First-principles data

DFT (r2SCAN) run on O4PSc (P21/c, #14) finished: density = 4.188 g/cm³, mean distance to the nearest neighbour = 1.735 Å, lattice constant a = 5.171 Å, lattice constant b = 4.458 Å, lattice constant c = 5.054 Å, β of the conventional cell = 107.8 ° [experiment: O4PSc (pretulite, I41/amd): density 3.71 g/cm³ (calculated from X-ray cell)]
TASK run on BiN2F5 (Immm), on the lattice of SbN2F5 finished: calculated smallest direct gap = 3.531 eV
PET-OMat-S (machine-learned potential) run on Heusler Co2GaMn, uniaxial strain ∥ [111]: +4.5%, transverse dimensions constant finished: energy relative to the unstrained cell = 22.80 meV/atom, uniaxial stress, positive in tension = 12.90 GPa
DFT-PBEsol run on CuNbNi6 (Cmmm, #65), -3% biaxial (001) strain at constant perpendicular cell length finished: density of states within about 0.2 eV of the Fermi level = 0.940 states/eV per atom, energy relative to the unstrained cell = 34.76 meV/atom, mean in-plane stress, positive in tension = -17.92 GPa